| Formula | Case | Method | Remark | Mean F-Hf ICOHP (added F bonded to 2 Hf) [eV] | Mean F-Hf bond order ICOBI (added F bonded to 2 Hf) |
|---|---|---|---|---|---|
| reconstructed, F-bearing fluorinated monoclinic HfO2(-111) after substitution of F for O (1.5 O sites per nm², 2 F per site) | surface unit cell of 1.31 nm² | r2SCAN+rVV10 | a rebuilt layer, which a real surface needn't reach; from a provisional projection | -3.94 | 0.40 |